DFT results

1. ScNi6AsP3 (space group P-6m2, hexagonal), +2.4% uniaxial strain parallel to [0001]: r²SCAN near-Fermi-level density of states (DOS, window half-width ≈ 0.4 eV) 0.517 states/eV per atom
2. Pb4Bi2S5Te2 (space group R-3m, rhombohedral): r2SCAN+rVV10 cell volume per atom 28.5 Å³/atom
3. magnesium silicon nitride (space group R3m, rhombohedral): GGA-PBEsol mass density 3.076 g/cm³, ⟨dNN⟩ 1.785 Å, a-axis length 3.075 Å, unit-cell edge length c 15.90 Å, average Mg-site bond length (4 nearest neighbors) 2.007 Å; vs experiment: MgSiN2 (Pna21): density = 3.12 g/cm³ (X-ray density, X-ray powder diffraction)
4. indium gallium aluminum nitride (InGa6AlN8) (space group Cm, monoclinic), -3% uniaxial strain parallel to [100]: GGA-PBEsol mh* (harmonic average over directions) 0.502 m_0, strain energy 10.01 meV atom⁻¹, axial stress under uniaxial loading (tensile positive) -8.897 GPa
5. tungsten molybdenum oxide (W3MoO12) (space group P4, tetragonal), (001) in-plane biaxial strain of -3%: PET-OMAD-S (machine-learned potential) cell volume per atom 13.0 Å³/atom
6. Ru3Rh intermetallic (space group Pm-3m, cubic): PET-OMat-S (machine-learned potential) lowest zone-center optical phonon frequency (negative if imaginary) 115.3 1/cm
7. yttrium indium aluminum nitride (Y3In2Al3N8) (space group Cm, monoclinic), -2.4% biaxial strain in (001), no Poisson relaxation: GGA-PBEsol ⟨dNN⟩ 2.152 Å, shortest N–neighbor distance in the first coordination shell 2.075 Å, maximum distance from N to its first-shell neighbors 2.391 Å
8. pyrite-type ruthenium disulphide: GGA-PBE theoretical energy band gap 0.59 eV; vs experiment: band gap = 1.3 eV